First-principles data

According to LAK on r²SCAN geometries, an O atom (bonded to 1 In and 2 Ga; to 1 In, 2 Ga and 1 Zn without the defect; 3.44 Å from the defect) at interstitial H (charge -1; as H on metal; nearest metals Ga at 1.7 Å, Zn at 1.8 Å, Ga at 2.5 Å, In at 2.9 Å and In at 3.2 Å) in a-InGaZnO$_4$ obtained at a quenching rate of 3 K ps⁻¹ (remark: such values missed their lab check; a learned potential made the glass; usually not the lowest form at this charge) has a ¹⁷O quadrupole coupling constant (C_Q) of 4.24 MHz.